## Ca4LuO(BO3)3 (space group Cm)
r2SCAN results
shear elastic modulus: 45.7 GPa
elastic modulus (E): 121 GPa
Poisson's ratio ν: 0.32
density: 3.99 g/cm^3
bulk modulus: 112 GPa
universal elastic anisotropy index: 0.54

## Ag5Mg5Sr2 (space group Pmmm)
r2SCAN results
shear elastic modulus: 21.6 GPa
elastic modulus (E): 56.1 GPa
Poisson's ratio ν: 0.30
density: 4.92 g/cm^3
bulk modulus: 46.1 GPa
universal elastic anisotropy index: 0.18

## Ru19Tb5P12 (space group P-62m)
r2SCAN results
shear elastic modulus: 95.6 GPa
elastic modulus (E): 251 GPa
Poisson's ratio ν: 0.31
density: 9.63 g/cm^3
bulk modulus: 223 GPa
universal elastic anisotropy index: 0.28

## InPb2Br5 (space group P21/c)
r2SCAN+rVV10 results
shear elastic modulus: 11.5 GPa
elastic modulus (E): 30.1 GPa
Poisson's ratio ν: 0.31
density: 6.22 g/cm^3
bulk modulus: 26.1 GPa
universal elastic anisotropy index: 0.23

## Y2BiGaS6 (space group P21/m)
r2SCAN+rVV10 results
shear elastic modulus: 19.7 GPa
elastic modulus (E): 50.1 GPa
Poisson's ratio ν: 0.27
density: 4.27 g/cm^3
bulk modulus: 35.4 GPa
universal elastic anisotropy index: 1.5

## In2Ir2Co2MnTi (space group P-4m2)
r2SCAN results
shear elastic modulus: 67.8 GPa
elastic modulus (E): 180 GPa
Poisson's ratio ν: 0.33
density: 11.7 g/cm^3
bulk modulus: 172 GPa
universal elastic anisotropy index: 1.5

## AuLa6Te5 (space group C2/m)
r2SCAN+rVV10 results
shear elastic modulus: 27.9 GPa
elastic modulus (E): 72.0 GPa
Poisson's ratio ν: 0.29
density: 6.94 g/cm^3
bulk modulus: 57.7 GPa
universal elastic anisotropy index: 2.3

## InRhEr4 (space group F-43m)
r2SCAN results
shear elastic modulus: 35.7 GPa
elastic modulus (E): 91.5 GPa
Poisson's ratio ν: 0.28
density: 9.68 g/cm^3
bulk modulus: 69.7 GPa
universal elastic anisotropy index: 0.00

## Pd2BaP4 (space group I4/mmm)
r2SCAN results
shear elastic modulus: 36.3 GPa
elastic modulus (E): 96.8 GPa
Poisson's ratio ν: 0.33
density: 5.64 g/cm^3
bulk modulus: 96.5 GPa
universal elastic anisotropy index: 0.18

## Rh3Sn4 (space group C2/m)
r2SCAN results
shear elastic modulus: 41.5 GPa
elastic modulus (E): 112 GPa
Poisson's ratio ν: 0.35
density: 9.31 g/cm^3
bulk modulus: 115 GPa
universal elastic anisotropy index: 1.4

## URb2O2S2 (space group C2/m)
r2SCAN+rVV10 results
shear elastic modulus: 14.8 GPa
elastic modulus (E): 38.5 GPa
Poisson's ratio ν: 0.30
density: 4.90 g/cm^3
bulk modulus: 31.7 GPa
universal elastic anisotropy index: 1.2

## NiGa (space group P6/mmm)
r2SCAN results
shear elastic modulus: 81.9 GPa
elastic modulus (E): 207 GPa
Poisson's ratio ν: 0.26
density: 7.69 g/cm^3
bulk modulus: 147 GPa
universal elastic anisotropy index: 0.20